Simulation summary

| Crystal | Symmetry | Case | Theory | Remark | Top optical phonon [cm-1] |
|---|---|---|---|---|---|
| InGaPAs | R3m | +1.5% axial strain along [0001] at fixed cross-section | PBEsol | without LO-TO splitting | 307 |